HSE06+D3(BJ) predicts that ordered Cd0.5Hg0.5Se0.5Te0.5(11-20) (space group R3m, #160) (4.5 Å film) has a computed band gap E_g of 2.25 eV.
PBEsol predicts that ordered MnS0.5Se0.5(11-20) (space group P3m1, #156) (4.0 Å film) (remark: not the ground state) has a surface energy γ of 0.44 J/m².